Computed values

Calculations on Al2AsSb (P-4m2, #115) with GGA-PBE yield a mh* (harmonic average over directions) of 0.175 m_0, a shear modulus (VRH average) of 33.46 GPa, a Young's modulus E in the Hill approximation of 83.97 GPa, an elastic stiffness c11 of 108.0 GPa and an elastic stiffness c12 of 21.91 GPa. With r2SCAN+rVV10, we obtain for BiBr (C2/m) a mh* (harmonic average over directions) of 0.450 m_0.